Calculated properties

amorphous In-Ga-Zn oxide (In:Ga:Zn = 10:1:1), In atom (bonded to 5 O at 2.08 to 2.19 Å) (the higher in coupling of 2 such), defect-free, quenched sample 4 / DFT-r2SCAN (remark: such values missed their lab check, which had only other elements; a learned potential made the glass) / quadrupole coupling C_Q of ¹¹⁵In: 202 MHz / field-gradient asymmetry η: 0.53
low-density amorphous InGaZnO4 (5.53 g/cm³), In atom (with a share of the trapped electrons; neighbours O at 2.11 and 2.26 Å; nearest metal Ga at 2.91 Å; 2.31 Å from the defect) at an O vacancy holding one H (charge -1; as H on metal; the missing O was bonded to 1 In, 1 Ga and 2 Zn; nearest metals Zn at 1.9 Å, Ga at 1.9 Å, In at 2.3 Å, Zn at 2.4 Å and Ga at 3.5 Å) / DFT-r2SCAN (remark: such values missed their lab check, which had only other elements; a learned potential made the glass; it may ionize in a larger cell; metals trap two of the electrons, and in HSE06 such forms are almost never as stable as charge +1; the sign means little, as η is near 1) / quadrupole coupling C_Q of ¹¹⁵In: -418 MHz / field-gradient asymmetry η: 0.94
amorphous multicomponent oxide with In, Ga and Zn cations in a mole ratio of 5:1:6, In atom (bonded to 6 O; 3.98 Å from the defect) at an O vacancy (charge 0; the missing O was bonded to 2 In and 2 Zn; nearest metals Zn at 2.1 Å, In at 2.3 Å, Zn at 2.3 Å, In at 2.5 Å and Zn at 2.9 Å) / LAK on r2SCAN geometries (remark: such values missed their lab check, which had only other elements; a learned potential made the glass; it may ionize in a larger cell; the sign means little, as η is near 1) / quadrupole coupling C_Q of ¹¹⁵In: -131 MHz
amorphous In-Ga oxide (In:Ga = 3:1), In atom (bonded to 5 O; 3.75 Å from the defect) at an O vacancy holding one H (charge +1; as H on metal; the missing O was bonded to 2 In and 1 Ga; nearest metals Ga at 1.8 Å, In at 2.6 Å, In at 2.6 Å, Ga at 2.9 Å and In at 3.6 Å) / LAK on r2SCAN geometries (remark: such values missed their lab check, which had only other elements; a learned potential made the glass; the sign means little, as η is near 1) / quadrupole coupling C_Q of ¹¹⁵In: 325 MHz
amorphous multicomponent oxide with In, Ga and Zn cations in a mole ratio of 4:2:3, In atom (bonded to 5 O at 2.07 to 2.28 Å), no defects, quench #2 / HSE06 on r2SCAN geometries (remark: such values missed their lab check, which had only other elements; a learned potential made the glass) / quadrupole coupling C_Q of ¹¹⁵In: -307 MHz
amorphous multicomponent oxide with In, Ga and Zn cations in a mole ratio of 2:1:2, In atom (bonded to 5 O; 3.20 Å from the defect) at interstitial H (charge -1; as H on metal; nearest metals Zn at 1.7 Å, Zn at 1.7 Å, In at 2.7 Å, In at 3.2 Å and Zn at 3.4 Å) / HSE06 on r2SCAN geometries (remark: such values missed their lab check, which had only other elements; a learned potential made the glass; usually not the lowest form at this charge) / quadrupole coupling C_Q of ¹¹⁵In: -158 MHz
a-In-Zn-O (cation ratio In:Zn = 1:2), In atom (bonded to 5 O; to 6 O without the defect; 3.66 Å from the defect) at an O vacancy holding two H (charge +2; as one H on metal and a hydroxyl; the missing O was bonded to 2 In and 2 Zn; nearest metals Zn at 1.9 Å, In at 2.0 Å, In at 2.3 Å, Zn at 3.0 Å and Zn at 3.5 Å) / LAK on r2SCAN geometries (remark: such values missed their lab check, which had only other elements; a learned potential made the glass) / quadrupole coupling C_Q of ¹¹⁵In: 351 MHz
a-In-Zn-O (cation ratio In:Zn = 1:5), In atom (bonded to 6 O; 3.60 Å from the defect) at an O vacancy (charge +2; the missing O was bonded to 4 Zn; nearest metals Zn at 1.9 Å, Zn at 2.3 Å, Zn at 2.3 Å, Zn at 2.6 Å and Zn at 3.1 Å) / HSE06 on r2SCAN geometries (remark: such values missed their lab check, which had only other elements; a learned potential made the glass) / quadrupole coupling C_Q of ¹¹⁵In: 112 MHz